First-principles data

HfSiO₄ (I4₁/amd, tetragonal), interstitial Ru diffusion, zircon-type, q=+2 by r2SCAN meta-GGA (remark: At the highest saddle the closed shell isn't the lowest electronic state; If the spin changes on the way, to 2 unpaired electrons, the barrier in r2SCAN could be as low as 1.84 eV; If the spin changes on the way, to 2 unpaired electrons, the barrier in HSE06 could be as low as 1.96 eV) => migration energy barrier along the [0 0 1] direction 2.11 eV, upper-bound migration barrier for 3D percolation 4.03 eV
InP, interstitial W diffusion, zinc-blende, q=+1, unpaired electrons: 1 by RPA+ on r2SCAN's orbitals (remark: The search reached its limit of time before it had tried every likely hop, so a lower path is likelier than usual; If the spin changes on the way, to 3 unpaired electrons, the barrier in r2SCAN could be as low as 0.95 eV; If the spin changes on the way, to 3 unpaired electrons, the barrier in HSE06 could be as low as 0.78 eV) => three-dimensional diffusion barrier 1.23 eV
SnO₂, interstitial Mo diffusion, rutile, q=+3, unpaired electrons: 3 by RPA+ on HSE06's orbitals (remark: At the lowest form or the saddle a carrier is only weakly bound, and spreads over much of the supercell; If the spin changes on the way, to 1 unpaired electrons, the barrier in r2SCAN could be as low as 1.38 eV; If the spin changes on the way, to 1 unpaired electrons, the barrier in HSE06 could be as low as 1.51 eV; HSE06's own value at that k-point differs by 0.45 eV from that with the cell's usual sampling, so the defect's levels disperse or its state differs; The program warned of gap_may_close; this method missed its lab check) => diffusion barrier along [1 0 0] 1.82 eV
LiTaO3, O migration by the vacancy mechanism, rhombohedral, charge +2 by CCSD(T) embedded in RPA+ (remark: not checked against measurements) => hopping barrier ΔE_mig (single hop, 3rd shortest distance, d = 2.83 Å) 0.98 eV
HfO2, Sc migration by the vacancy mechanism, polar orthorhombic, on Hf's site, paired with a vacancy of Hf, charge -5 by HSE06 hybrid DFT (remark: The guest and the vacancy have formal charges of one sign, so they may repel, and be kept together only by the definition; The r2SCAN search in 96 sites also met a path whose top is at only about 2.2 eV; this method missed its lab check) => diffusion barrier along [0 0 1] 2.75 eV
TiSi2 (Fddd), O migration by the interstitial mechanism, C54 by r2SCAN meta-GGA => migration energy barrier along the [1 0 0] direction 0.48 eV, upper-bound migration barrier for 3D percolation 0.52 eV
SiC, Ga migration by the interstitial mechanism, 4H, charge +3 by RPA+ on r2SCAN's orbitals (remark: this method missed its lab check) => (0 0 1) in-plane migration barrier 1.63 eV
TiO₂, migration of the O vacancy, rutile, q=+2 by HSE06 hybrid DFT (remark: In 72 sites r2SCAN's value is 1.66 eV, so it may not be converged with the cell's size; r2SCAN's value in the smaller cell, where this and the later corrections are taken, differs from the larger cell's by 0.22 eV; not checked against measurements) => hopping barrier ΔE_mig (single hop, 3rd shortest distance, d = 2.95 Å) 1.91 eV
C, Ni migration by the interstitial mechanism, diamond-cubic, charge 0 by RPA+ on HSE06's orbitals => three-dimensional diffusion barrier 0.41 eV
GeO₂, interstitial Al diffusion, rutile, q=+3 by CCSD(T) embedded in RPA+ (remark: this method missed its lab check) => diffusion barrier along [0 0 1] 0.52 eV
MoS₂ (P6₃/mmc, hexagonal), interstitial B diffusion, bulk 2H, q=-1 by HSE06 hybrid DFT => energy barrier for migration within the (0 0 1) plane 1.20 eV
pyrochlore Mn₂Sc₂O₇, migration of the Sc vacancy, ion charge: 3, path: the easiest by r2SCAN+U on a learned potential's paths => migration barrier E_m 2.19 eV
In2O3, Mn migration by the interstitial mechanism, bixbyite, charge +3, unpaired electrons: 4 by CCSD(T) embedded in RPA+ (remark: r2SCAN's barrier changed by +0.40 eV from the smaller supercell to the larger, so it may not be converged in the cell's size; r2SCAN's value in the smaller cell, where this and the later corrections are taken, differs from the larger cell's by 0.40 eV; this method missed its lab check) => three-dimensional diffusion barrier 0.77 eV
ordered In₀.₅Ga₀.₅As, interstitial B diffusion, ordered zinc-blende, q=+1 by RPA+ on r2SCAN's orbitals => (0 0 1) in-plane migration barrier 0.99 eV
Li2O (Fm-3m), Li migration by the vacancy mechanism, charge: 1, path: the easiest by HSE06 on a learned potential's paths => migration barrier E_m 0.27 eV
Al₂Ge₂O₇ (C2/c, monoclinic), migration of the Al vacancy, ion charge: 3, path: the easiest by HSE06 on a learned potential's paths => migration barrier E_m 1.73 eV